layered LiTiS2 (P-3m1) | vdW-DF-cx | density of electronic states g(E) within roughly 0.2 eV on either side of the Fermi level 0.513 states/eV per atom | mean magnitude of the group velocity on the Fermi surface 3.701 10⁵ m/s
MgZnO2 (P4/mmm) | DFT-PBE | me* 0.25 m_e